Co₄Zn(110) surface (I4/m), 11.8 Å thick film / HISS (remark: doubtful: it includes the strain energy of another functional's geometry) / surface energy: 1.39 J/m2
CrF₆MgRb(112̄0) surface (P312), 10.5 Å thick film / DFT-PBEsol / surface energy: 0.64 J/m2
Ni₅Pt₄(100) surface (I4/mmm), 11.7 Å thick film / DFT-PBEsol / surface energy: 2.47 J/m2
LiAuS2 (C2/m), (110) surface, 12.6 Å film / hybrid DFT (HSE06) / surface energy: 0.54 J/m2
Ni₄Si(110) surface (I4/m), 11.5 Å thick film / PET-OMAD-S (machine-learned potential) / surface energy: 2.65 J/m2
Ta₆V₇(101̄1) surface (R3̄m), 12.8 Å thick film / hybrid DFT (HSE06) (remark: doubtful: it includes the strain energy of another functional's geometry) / surface energy: 2.94 J/m2
Ag₂CaS₂(112̄0) surface (P3̄m1), 10.3 Å thick film / DFT (r2SCAN) / surface energy: 0.70 J/m2
AgFrS(100) surface (Cmcm), 10.7 Å thick film / DFT (r2SCAN) / surface energy: 0.16 J/m2
FeNiZn₂(110) surface (P4/mmm), 5.5 Å thick film / DFT-PBEsol / surface energy: 1.92 J/m2
ordered Ga₀.₇Al₀.₃(100) surface (C2/m), 22.2 Å thick film / hybrid DFT (HSE06) (remark: doubtful: it includes the strain energy of another functional's geometry) / surface energy: 0.74 J/m2
CuMgP₂Y(112̄0) surface (P3m1), 8.0 Å thick film / DFT-PBEsol / surface energy: 1.13 J/m2
AgF (P63/mmc), (10-10) surface, 7.9 Å film / r2SCAN+SOC / surface energy: 0.44 J/m2